First-principles data

Calculations on the hydrogen–strontium complex (H$_{\mathrm{i}}$–Sr$_{\mathrm{Hf}}$) in polar orthorhombic hafnium(IV) oxide (space group Pca2$_1$) (charge 0, spin 1/2, about C1 symmetry, nucleus: O with 1 O at 2.06 Å and 4 Hf at 2.18 to 2.32 Å, 2.06 Å from the atom with the most spin) with HSE06 (remark: this charge is never the stable one; the electron may be partly the host's own) yield a principal ¹⁷O hyperfine value (smallest in size) of -19.6 MHz, a principal ¹⁷O hyperfine value (middle in size) of -20.1 MHz, a principal ¹⁷O hyperfine value (largest in size) of -198 MHz and a core-polarization part of the isotropic ¹⁷O hyperfine coupling of 50.7 MHz.
With HSE06, we obtain for Au on Al's site in alpha-Al2O3 (space group R-3c) (charge -1, spin 1/2, about C1 symmetry, nucleus: O with 3 Al at 1.82 to 1.95 Å and 1 Au at 2.28 Å, 2.28 Å from the atom with the most spin) a principal ¹⁷O hyperfine value (smallest in size) of -31.9 MHz, a principal ¹⁷O hyperfine value (middle in size) of -32.0 MHz, a principal ¹⁷O hyperfine value (largest in size) of -81.9 MHz and a core-polarization part of the isotropic ¹⁷O hyperfine coupling of 13.3 MHz.